1. Ba3Cr2Se6 (R-3c): r2SCAN volume 27.1 Å³/atom
2. BaSrNBr (R-3m): HSE06 calculated Eg (direct) 2.44 eV, ρ 4.94 g/cc, energy above the lowest-energy combination of other phases 9 meV/atom
3. K2AuSb (Cmcm): phonons at Γ and the response to a field (r2SCAN) static dielectric constant used in AMSET 12.2, effective POP energy 13 meV
4. HfZr5N3 (Cmmm): r2SCAN ξ0 (clean limit, r2SCAN) 738 nm, London magnetic penetration depth of the defect-free crystal from r2SCAN 60 nm, twice the first moment of the Eliashberg function α²F(ω) in r2SCAN 507 meV², logarithmic moment ω_log of the Eliashberg spectral function at the r2SCAN level 24.3 meV, clean-limit depairing current density 3.7 MA/cm²
5. V6AlGe (P4/mmm): r2SCAN site magnetic moment (max.) 1.69 μ_B, saturation magnetization 0.00 T, unsigned degree of spin polarisation at EF 0.00 %
6. VMo2O6 (P42/mnm): r2SCAN average screening-induced shift of the oxygen 1s level 0.30 eV
7. Y2IrGe (P21/m): r2SCAN formation enthalpy -0.94 eV/atom
8. Cu2CdSnTe3S (Cm): r2SCAN+rVV10 phonon thermal conductivity κph in the direction where it is highest, from the Boltzmann equation with r2SCAN at room temperature 4.42 W/(m·K)